Computed values

We ran r²SCAN+rVV10 on the reaction (O)2Zr(NMe2)2* + H2O → (O)2Zr(NMe2)(OH)* + HNMe2 (co-reactant's ligand exchange; following O-H* + Zr(NMe2)4 → O-Zr(NMe2)3* + HNMe2 and then O-H* + O-Zr(NMe2)3* → (O)2Zr(NMe2)2* + HNMe2; the grafted Zr is bonded to two O and one OH of the surface) on non-crystalline SiO₂ bearing 4.1 surface OH groups per nm² (simulation cell of area 1.45 nm²) (remark: one patch of a glass that a learned potential made; so low a frequency is only rough) and found that its transition-state ν_imag (lower bound) is 126 cm-1.